{"formula": "Sc2Cu2Sn intermetallic", "sg": "Cmmm", "xc": "GGA-PBEsol", "lowest optical phonon at the zone centre (negative if imaginary) [cm⁻¹]": 87.38}
{"formula": "YScGe2 (yttrium scandium germanide)", "sg": "Pmc21", "case": "(010) surface plane, film 5.6 angstroms in thickness", "xc": "r²SCAN", "density of states within about 0.2 eV of the Fermi level [states/eV per atom]": 0.906}